Task: estimate the DFT (r2SCAN) result for B4 Pa1 V1 (Pbam).
Answer: formation energy from the elements -0.79 eV per atom

Task: estimate the DFT (r2SCAN) result for Ag1 K1 O1 (I4/mmm).
Answer: formation energy from the elements -0.89 eV per atom

Task: estimate the DFT (r2SCAN) result for C2 Ga1 Ti4 (P6₃/mmc).
Answer: formation energy from the elements -0.80 eV per atom

Task: estimate the DFT (r2SCAN) result for Ir1 Ti1 (P4/mmm).
Answer: formation energy from the elements -0.93 eV per atom

Q: What does r²SCAN+rVV10 give for rock-salt LuTe (Fm3̄m)?
A: The formation energy from the elements is -1.26 eV per atom.

Task: estimate the DFT (r2SCAN) result for Bi1 Cs24 O48 Pr8 Sb15 (P3m1).
Answer: formation energy from the elements -2.08 eV per atom

Task: estimate the r²SCAN+rVV10 result for Ge2Se3 (P21/c).
Answer: formation energy from the elements -0.24 eV per atom

Q: What does DFT (r2SCAN) give for hexagonal Ni₂Si?
A: The formation energy from the elements is -0.47 eV per atom.
As measured, Ni2Si (Pnma) has a formation enthalpy of -132 kJ/mol.

Task: estimate the DFT (r2SCAN) result for Sr4ZrN4 (P-1).
Answer: formation energy from the elements -1.13 eV per atom

Q: What does DFT (r2SCAN) give for Ge7 In1 Zr4 (I4̄m2)?
A: The formation energy from the elements is -0.59 eV per atom.

Q: What does DFT (r2SCAN) give for Mg5 O6 Zn1 (C2/m)?
A: The formation energy from the elements is -2.73 eV per atom.

Q: What does DFT (r2SCAN) give for Ge2 Mg6 Si1 (Immm)?
A: The formation energy from the elements is -0.30 eV per atom.

Task: estimate the DFT (r2SCAN) result for F1 S1 Sm1 (P4/nmm).
Answer: formation energy from the elements -3.38 eV per atom

Q: What does r²SCAN+rVV10 give for wurtzite InP (P63mc)?
A: The formation energy from the elements is -0.35 eV per atom.
Experimentally, InP (F-43m) has a formation enthalpy of -88.7 kJ/mol (298 K).

Task: estimate the vdW-DF3-opt2 result for O1 Sc2 Sn2 Sr2 (I4/mmm).
Answer: formation energy from the elements -1.49 eV per atom

Q: What does r²SCANh give for As7 Ca8 F8 Mg8 O32 Zr1 (C2)?
A: The formation energy from the elements is -2.78 eV per atom.